DFT results

With SG4, we obtain for the (001) surface plane of B-tantala [C2/c] (t_film = 10.7 Å) a conduction band minimum below the vacuum level of 5.06 eV. When Ta2O5 (phase not stated) is measured, the electron affinity is 3.3 eV.